Simulation summary

optB88-vdW gives bct Sn [I4/mmm] (started as Immm) (remark: doubtful: it includes the strain energy of another functional's geometry) a total energy relative to the beta-tin structure of 37.65 meV per atom.